{"formula": "Ru2As3Bi", "sg": "Pm", "xc": "r2SCAN meta-GGA", "a [angstrom]": 5.631, "unit-cell edge length b [angstrom]": 3.101, "lattice constant c [angstrom]": 6.415, "mass density [g/cc]": 9.431, "mean NN distance [angstrom]": 2.488, "average bond length from Bi to its 4 closest atoms [angstrom]": 2.697}
{"formula": "MoGeP", "sg": "P4/nmm", "xc": "DFT (PBEsol)", "ΔE_f [eV/atom]": -0.17}
{"formula": "Li2Be2PBi", "sg": "P4mm", "xc": "M06-2X", "calculated direct band gap [eV]": 3.116}
{"formula": "Al5Sn", "sg": "Cmmm", "xc": "HSE06 hybrid DFT", "DOS within ~0.2 eV of E_F [states/eV per atom]": 0.365}
{"formula": "Hf3S2SeTe3", "sg": "R3", "xc": "optB86b-vdW", "remark": "doubtful: it includes the strain energy of another functional's geometry", "ΔE_f [eV/atom]": -1.20}
{"formula": "ordered Cu2Te0.5Se2.5", "sg": "I4/m", "xc": "DFT (PBEsol)", "ΔE_f [eV/atom]": -0.02}
{"formula": "CsRb3Tl2In2Te4", "sg": "Pm", "xc": "r2SCAN meta-GGA", "hole effective mass m_h* harmonically averaged over directions [m_e]": 0.886, "maximum zone-centre vibrational frequency of the computational cell [1/cm]": 126.3, "Cs2TlInTe2–Rb2TlInTe2 mixing energy (Pm endmembers as reference) [meV atom⁻¹]": 1.142}
{"formula": "CdSeO4", "sg": "Pmn21", "case": "constrained to the MgSeO4 lattice", "xc": "CAM-B3LYP", "calculated E_gap [eV]": 7.48}